Calculated properties

* B4SbAs2P [P-42m]: DFT (PBE) D<sub>calc</sub> 4.980 g/cm³, average nearest-neighbor distance 2.064 angstrom, lattice parameter a 4.873 angstrom, unit cell dimension c 4.856 angstrom, ⟨d⟩ from the B site to its 4 NNs 2.110 angstrom
* HfSnZr<sub>2</sub>O<sub>6</sub>Te<sub>2</sub> [Fmm2]: DFT (PBEsol) D<sub>calc</sub> 6.019 g/cm³, average nearest-neighbor distance 2.181 angstrom, lattice parameter a 6.737 angstrom, lattice parameter b 8.015 angstrom, unit cell dimension c 16.98 angstrom, ⟨d⟩ from the Te site to its 2 NNs 2.852 angstrom
* HgSe2 [Pa-3]: DFT (PBEsol) D<sub>calc</sub> 7.902 g/cm³, average nearest-neighbor distance 2.522 angstrom, lattice parameter a 6.705 angstrom, ⟨d⟩ from the Hg site to its 6 NNs 2.839 angstrom
* rock salt lead monoselenide, +2% biaxial strain in the (001) plane: DFT (r2SCAN) D<sub>calc</sub> 7.810 g/cm³, average nearest-neighbor distance 3.072 angstrom, shortest Pb–neighbor distance in the first coordination shell 3.072 angstrom, longest Pb–neighbour distance in the first coordination sphere 3.147 angstrom, lattice strain Δd/d<sub>0</sub> of the (001) planes -0.407 % [lab value: unstrained PbSe (halite, Fm-3m): density = 8275 kg/m³]